DFT results

| crystal | case | theory | remark | O 1s core-level shift with respect to O bound to H and another O in gaseous H2O2 [eV] |
|---|---|---|---|---|
| bare, unpassivated amorphous InGaZnO4 | O atom (bonded to H and O; donating an H bond to O) of intact adsorbed H2O2, coverage 0.86 per nm² | HSE06 ΔSCF on r²SCAN+rVV10 geometries | not checked against measurements; one small patch, and a learned potential made the glass; at best metastable, as a reacted form is lower; less sure, as electrons probably drifted into a level that the hole pulls down | -1.95 |